Simulation summary

crystal, symmetry, functional, result, experimental value
DyAl3, P63/mmc, r2SCAN, ρ_calc 5.30 g/cc; energy relative to the most stable decomposition products 6 meV/atom; D(E_F) 0.23 per eV per atom, DyAl3 (phase not stated): density = 5.267 g/cm³ (X-ray density)
SiN2, Pa-3, r2SCAN, ρ_calc 4.26 g/cc; energy relative to the most stable decomposition products 375 meV/atom; cohesion energy 5.37 eV per atom, -
ZrTaN2, #194, r2SCAN, ρ_calc 11.09 g/cc; energy relative to the most stable decomposition products 146 meV/atom; cohesion energy 7.32 eV per atom; D(E_F) 0.45 per eV per atom, -
TaCrBe, Imma, PBEsol, ρ_calc 10.84 g/cc; energy relative to the most stable decomposition products 73 meV/atom; D(E_F) 0.70 per eV per atom, -
YTa2N4, #63, r2SCAN, ρ_calc 10.30 g/cc; energy relative to the most stable decomposition products -86 meV/atom; cohesion energy 7.17 eV per atom; D(E_F) 0.16 per eV per atom, -
Ti2Ta4Ge2C3N, #166, r2SCAN, ρ_calc 11.02 g/cc; cohesion energy 7.21 eV per atom; D(E_F) 0.504 per eV per atom, -
CuAl2SiBS7, #144, r2SCAN, ρ_calc 2.50 g/cc; energy relative to the most stable decomposition products 134 meV/atom; cohesion energy 4.30 eV per atom, -
V3CoB4, #25, r2SCAN, ρ_calc 6.07 g/cc; energy relative to the most stable decomposition products 83 meV/atom; cohesion energy 6.13 eV per atom; D(E_F) 0.47 per eV per atom, -
Cd9O2S7, #4, r2SCAN+rVV10, ρ_calc 5.16 g/cc; energy relative to the most stable decomposition products 41 meV/atom; cohesion energy 3.04 eV per atom, -
Sc3SnN, #221, r2SCAN, ρ_calc 5.06 g/cc; energy relative to the most stable decomposition products -10 meV/atom; cohesion energy 5.32 eV per atom; D(E_F) 0.57 per eV per atom, -
Ta2N3F, #38, r2SCAN, ρ_calc 8.80 g/cc; energy relative to the most stable decomposition products 52 meV/atom; cohesion energy 6.85 eV per atom, -
InTe, Fm-3m, r2SCAN+rVV10, ρ_calc 6.79 g/cc; energy relative to the most stable decomposition products 48 meV/atom; cohesion energy 2.97 eV per atom; D(E_F) 0.45 per eV per atom, InTe (I4/mcm): density = 6.29 g/cm³ (298 K)
Cd3GeO5, P21, r2SCAN, ρ_calc 6.57 g/cc; energy relative to the most stable decomposition products 20 meV/atom; cohesion energy 3.84 eV per atom, -
Ge2Si2O7, #4, r2SCAN, ρ_calc 3.10 g/cc; energy relative to the most stable decomposition products 76 meV/atom; cohesion energy 5.68 eV per atom, -
CsSc4Zr8N15, #12, r2SCAN, ρ_calc 4.87 g/cc; energy relative to the most stable decomposition products 19 meV/atom; cohesion energy 6.61 eV per atom, -
Na3LiZn2Si2S8, #81, r2SCAN, ρ_calc 2.47 g/cc; energy relative to the most stable decomposition products 40 meV/atom; cohesion energy 3.66 eV per atom, -
Ca3Ta4O12, #155, r2SCAN, ρ_calc 7.12 g/cc; cohesion energy 6.98 eV per atom; D(E_F) 0.213 per eV per atom, -
YRu4Si2, P42/mnm, r2SCAN, ρ_calc 8.51 g/cc; energy relative to the most stable decomposition products 53 meV/atom; cohesion energy 6.16 eV per atom; D(E_F) 0.76 per eV per atom, -
YMg2N2, #164, vdW-DF-cx, ρ_calc 4.21 g/cc; energy relative to the most stable decomposition products 285 meV/atom; D(E_F) 0.26 per eV per atom, -
Ca2TbMgMn3As3O3, #129, r2SCAN, ρ_calc 5.40 g/cc; energy relative to the most stable decomposition products 38 meV/atom, -
PbHfO4, #30, r2SCAN, ρ_calc 9.62 g/cc; energy relative to the most stable decomposition products 36 meV/atom; cohesion energy 5.77 eV per atom, -
ErRuIr, #74, r2SCAN, ρ_calc 14.66 g/cc; D(E_F) 0.822 per eV per atom, -
NH4Li3CaLu3BeF17, #146, r2SCAN, ρ_calc 4.82 g/cc; energy relative to the most stable decomposition products 83 meV/atom; cohesion energy 5.05 eV per atom, -
RaLaFe2O5, Pmma, r2SCAN+U, ρ_calc 7.26 g/cc; energy relative to the most stable decomposition products 0 meV/atom, -
MnNb3N3, Pm-3m, r2SCAN, ρ_calc 7.64 g/cc; energy relative to the most stable decomposition products 195 meV/atom; cohesion energy 6.22 eV per atom; D(E_F) 0.27 per eV per atom, -
HfTaC2, #194, r2SCAN, ρ_calc 13.58 g/cc; cohesion energy 8.24 eV per atom; D(E_F) 0.527 per eV per atom, "Ta0.5Hf0.5C (alloy, rock salt, Fm-3m): density = 13.6 g/cm³ (X-ray diffraction)"
ThIn3, #221, r2SCAN, ρ_calc 9.08 g/cc; energy relative to the most stable decomposition products -116 meV/atom; cohesion energy 3.74 eV per atom; D(E_F) 0.57 per eV per atom, "density = 9.25 g/cm³ (L12, 298 K, X-ray powder diffraction)"
SrLa5Ga5SiO18, #143, r2SCAN, ρ_calc 6.98 g/cc; energy relative to the most stable decomposition products 50 meV/atom; cohesion energy 6.03 eV per atom, -
YHf8Al3, #123, r2SCAN, ρ_calc 10.64 g/cc; energy relative to the most stable decomposition products 69 meV/atom; cohesion energy 5.67 eV per atom; D(E_F) 0.93 per eV per atom, -